DFT results

With DFT-PBEsol, we obtain for B2NP in P3m1 an E$_{form}$ of -0.34 eV/atom.
Calculations on SrMg$_{2}$Si$_{2}$ in P-3m1, #164 with DFT-PBEsol yield an E$_{form}$ of -0.07 eV/atom.
Calculations on A15 V$_{3}$Au with LAK (remark: doubtful: it includes the strain energy of another functional's geometry) yield an E$_{form}$ of 0.02 eV/atom.
With DFT-PBE, we obtain for Mg$_{8}$Sn$_{3}$Si in Pm-3m, #221 an E$_{form}$ of -0.17 eV/atom.
With DFT-PBE, we obtain for L12 PdCu$_{3}$ an E$_{form}$ of -0.10 eV/atom.
Calculations on dibarium nitride (Ba$_{2}$N) in R-3m, #166 with WC (remark: doubtful: it includes the strain energy of another functional's geometry) yield an E$_{form}$ of -0.70 eV/atom.
With rSCAN, we obtain for Cd$_{2}$SSe in P-6m2, #187 (remark: doubtful: it includes the strain energy of another functional's geometry) an E$_{form}$ of -0.63 eV/atom.
With DFT-PBEsol, we obtain for MgPb$_{3}$Se$_{4}$ in Pm-3m, #221 an E$_{form}$ of -0.64 eV/atom.
With SevenNet-0 (machine-learned potential), we obtain for Zr$_{2}$NbCN$_{2}$ in P-3m1, #164 an E$_{form}$ of -1.21 eV/atom.
Calculations on magnesium germanium nitride (MgGeN$_{2}$) in R3m, #160 with DFT-PBEsol yield an E$_{form}$ of -0.49 eV/atom.
Calculations on CaGaC in P4/nmm, #129 with DFT-r2SCAN yield an E$_{form}$ of 0.25 eV/atom.
Calculations on Ag$_{2}$CuIn in I-4m2, #119 with DFT-PBE yield an E$_{form}$ of 0.02 eV/atom.
With PBE+D3(BJ), we obtain for InGa$_{2}$P$_{3}$ in I-4m2, #119 an E$_{form}$ of -0.35 eV/atom.
Calculations on RbNa$_{2}$ in P-3m1, #164 with DFT (LDA) (remark: doubtful: it includes the strain energy of another functional's geometry) yield an E$_{form}$ of 0.05 eV/atom.
Calculations on zircon-type ScAsO4 in I41/amd with r2SCAN+rVV10 (remark: doubtful: it includes the strain energy of another functional's geometry) yield an E$_{form}$ of -2.56 eV/atom.
Calculations on WMoC2 in P-6m2 with DFT-PBE yield an E$_{form}$ of -0.21 eV/atom.
With DFT-r2SCAN, we obtain for Cd$_{2}$HgSeTe$_{2}$ in I-4m2, #119 an E$_{form}$ of -0.49 eV/atom.
With PET-MAD-S 1.6 (machine-learned potential), we obtain for GaCu$_{2}$ in I4/mmm, #139 an E$_{form}$ of -0.07 eV/atom.
With PET-OMat-S (machine-learned potential), we obtain for TiW2 in I4/mmm an E$_{form}$ of -0.05 eV/atom.
With DFT-PBEsol, we obtain for CuAl2-type CuIn2 in I4/mcm an E$_{form}$ of -0.01 eV/atom.
With DFT-r2SCAN, we obtain for Al$_{3}$PAs$_{2}$ in I-4m2, #119 (remark: doubtful: it includes the strain energy of another functional's geometry) an E$_{form}$ of -0.67 eV/atom.
Calculations on Ta2NbB6 in R-3m with DFT-PBE yield an E$_{form}$ of -0.69 eV/atom.
With DFT-r2SCAN, we obtain for HfNb$_{3}$N$_{4}$ in P-6m2, #187 an E$_{form}$ of -1.43 eV/atom.
With DFT-PBE, we obtain for BaSrPd$_{4}$As$_{4}$ in Cmmm, #65 (remark: doubtful: it includes the strain energy of another functional's geometry) an E$_{form}$ of -0.72 eV/atom.
With DFT-PBEsol, we obtain for indium disilicate (In$_{2}$Si$_{2}$O$_{7}$) in C2/m, #12 an E$_{form}$ of -2.35 eV/atom.
Calculations on VNbN2 in P-6m2 with DFT-r2SCAN yield an E$_{form}$ of -1.22 eV/atom.
With AM05, we obtain for CsK2Bi in Fm-3m an E$_{form}$ of -0.48 eV/atom.
With WC, we obtain for titanium diselenide (TiSe$_{2}$) in I4$_{1}$/amd, #141 an E$_{form}$ of -1.00 eV/atom.
With SevenNet-0 (machine-learned potential), we obtain for InBN$_{2}$ in P-4m2, #115 an E$_{form}$ of 0.00 eV/atom.
Calculations on PdNiSi$_{4}$ in P4/mmm, #123 with DFT-PBEsol yield an E$_{form}$ of -0.35 eV/atom.
Calculations on NbZrTi$_{2}$N$_{4}$ in P4/mmm, #123 with PET-OMat-S (machine-learned potential) yield an E$_{form}$ of -1.54 eV/atom.
With DFT-PBE, we obtain for HfZr3N4 in P4/mmm an E$_{form}$ of -1.76 eV/atom.